Simulation summary

compound; symmetry; system; theory; remark; result
trigonal Ta2VO6; #162; -; TASK; -; net spin moment 0.3 Bohr magnetons per atom
monoclinic Ta2Nb2MoSe10; #8; -; HSE06+D3(BJ); -; near-Fermi-level density of states (DOS, window half-width ≈ 0.4 eV) 0.464 states/eV per atom
monoclinic CdSbO2Cl (010) surface; #11; film thickness 6.0 Å; vdW-DF3-opt1; -; IP 6.1 eV
hexagonal BaCeN2; #194; neutral missing nitrogen atom (v_N), cell size N_atoms = 32; DD-r2SCANH; doubtful: the moment doesn't fit the electron count, so bands are partly filled on this k-mesh; "theoretical largest spacing between adjacent energy levels near the Fermi level 0.424 eV; theoretical electronic gap between occupied and empty levels 0.000 eV; net spin magnetization integrated over the cell 0.500 Bohr magnetons; largest single-site spin moment (m_max) 0.064 Bohr magnetons"
hexagonal Zr3Co2PdAl3 (10-10) surface; #189; film thickness 18.0 Å; r2SCAN+rVV10; -; work function Φ 3.9 eV
tetragonal CaCu4Si3; #123; neutral missing calcium atom (v_Ca), relative to the pure elements, supercell of 32 atoms; r2SCAN+D3(BJ); -; formation enthalpy 4.2 eV
trigonal Cd2Hg2Se3Te; #156; arsenic on the selenium site (As_Se) (next to 1 Cd and 3 Hg), 1-in-12 replacement; PBEsol; -; substitutional energy 1.3 eV
monoclinic LaZnC; #12; nickel on the zinc site (Ni_Zn), 1-in-8 replacement; PBEsol; -; substitutional energy 0.3 eV
monoclinic SnHfGe2O7; #5; gallium on the germanium site (Ga_Ge), Ga doping level: 25%; r2SCAN; -; "net spin magnetization integrated over the cell 1 Bohr magnetons; largest single-site spin moment (m_max) 0.218 Bohr magnetons"
triclinic Co4Pd3Pt3Ni2; #1; -; SevenNet-l3i5 (machine-learned potential); -; bulk modulus B0 200 GPa
FeAl3Si2; Pbcn; Mn substituting for Fe, 1 in 4; LDA; -; substitutional energy 0.5 eV
orthorhombic InGaTe3; #36; -; rev-vdW-DF2; doubtful; k at 193 nm 2.186
monoclinic Mn5Co2; #15; -; MACE-MPA-0 (machine-learned potential); without LO-TO splitting; ω_max(Γ) 226 cm^-1
tetragonal MgHfZrPd (110) surface; #99; film thickness 9.2 Å; MGGAC; -; near-Fermi-level density of states (DOS, window half-width ≈ 0.2 eV) 0.722 states/eV per atom
tetragonal Nb3VRu4; #123; neutral missing niobium atom (Va_Nb) (14-fold site), relative to the pure elements, supercell of 32 atoms; PBEsol; -; formation enthalpy 2.1 eV
Heusler TaCo2Al; -; antimony on the tantalum site (Sb_Ta), 1-in-8 replacement; r2SCAN; -; "near-Fermi-level density of states (DOS, window half-width ≈ 0.4 eV) 0.213 states/eV per atom; spin polarization around the Fermi energy 98.17 %; net spin magnetization integrated over the cell 16 Bohr magnetons; largest single-site spin moment (m_max) 1.239 Bohr magnetons"
orthorhombic Pb2CdS3 (001) surface; #63; film thickness 11.7 Å; MS1; -; CBM depth below vacuum 3.2 eV
tetragonal TiTaCo2 (110) surface; #123; film thickness 6.0 Å; PBEsol; -; theoretical band gap 0.0 eV
SrCaRuH6; F-43m; -; HSE06; -; Debye temperature from elastic constants 463.0 K
CsBr3; Pnma; -; r2SCAN; -; "unit-cell parameter a 10.06 Å; unit-cell parameter b 6.632 Å; c-axis lattice parameter 9.685 Å; ρ 3.831 g/cc; average nearest-neighbor distance 2.814 Å; separation of the closest pair of atoms 2.505 Å"
rhombohedral Cd4HgSTe4; #160; -; HSE06; -; ΔHf -0.5 eV/atom
tetragonal Ti3Se; #82; -; SevenNet-l3i5 (machine-learned potential); -; volume per atom 16 Å^3/atom
CsCl-type RuSi; #221; niobium on the silicon site (Nb_Si), 1-in-16 replacement; MS-B86bl; -; near-Fermi-level density of states (DOS, window half-width ≈ 0.4 eV) 0.185 states/eV per atom
trigonal HgZn3S3Te; #156; -; LDA; -; theoretical electronic gap between occupied and empty levels 0.000 eV